DFT results

With r2SCAN with HSE06 band edges, we obtain for VZn<sub>3</sub>/α-Ga<sub>2</sub>O<sub>3</sub> (0001) (remark: this method failed its lab check) an n-type Schottky barrier height of 0.87 eV and a p-type Schottky barrier height of 3.75 eV. Calculations on amorphous CaSnO3 on 4H-SiC with r2SCAN meta-GGA (remark: a learned potential made the glass) yield a gate insulator density ρ<sub>ins</sub> of 4.657 g/cc and an ε<sub>∞</sub> of the gate dielectric of 3.509.